Hf4SeS7 (P3m1) / LAK (remark: doubtful: it includes the strain energy of another functional's geometry) / ΔE_mix vs. P-3m1 HfS2 and P-3m1 HfSe2 1.161 meV/atom
HfSeS (P2/m) / DFT (LDA) (remark: doubtful: it includes the strain energy of another functional's geometry) / ΔE_mix vs. P-3m1 HfS2 and P-3m1 HfSe2 2.767 meV/atom
Hf2Se3S (Cm) / DFT (LDA) (remark: doubtful: it includes the strain energy of another functional's geometry) / ΔE_mix vs. P-3m1 HfS2 and P-3m1 HfSe2 1.056 meV/atom